DFT (PBEsol) gives Co<sub>7</sub>Al in Fm-3m, no. 225 (biaxially strained by +0.75% in the (001) plane) an electronic DOS in a window of about ±0.2 eV centered on the Fermi energy of 1.327 states/eV per atom, a DOS spin polarization near E<sub>F</sub> of -63.31 %, a largest local spin magnetic moment μ<sub>spin</sub> of 1.430 μB, an E<sub>MAE</sub> (easy axis > 0) of -0.001 meV/atom, a magneto-crystalline anisotropy energy (MAE) per volume (positive values favour an easy axis) of -0.021 MJ/m³ and an orbital magnetic moment of the most magnetic element of 0.067 μB.
r2SCAN meta-GGA predicts that AlTi<sub>2</sub>C in Cmmm, no. 65 has an electronic DOS in a window of about ±0.2 eV centered on the Fermi energy of 0.715 states/eV per atom and an average band velocity magnitude at E<sub>F</sub> of 2.836 10⁵ m/s.
r2SCAN+D3(BJ)-ATM predicts that BaCuSO in Pmmm has an electronic DOS in a window of about ±0.2 eV centered on the Fermi energy of 0.364 states/eV per atom and an average band velocity magnitude at E<sub>F</sub> of 4.683 10⁵ m/s.
r2SCAN meta-GGA predicts that SrCuMnGe<sub>2</sub> in I-4m2, no. 119 (under uniaxial strain of +3% in the [001] direction) has an electronic DOS in a window of about ±0.2 eV centered on the Fermi energy of 0.262 states/eV per atom, a DOS spin polarization near E<sub>F</sub> of 34.14 %, a largest local spin magnetic moment μ<sub>spin</sub> of 3.940 μB, an orbital magnetic moment of the most magnetic element of 0.012 μB, a strain energy of 5.384 meV/atom and a uniaxial normal stress (compression negative) of 2.896 GPa.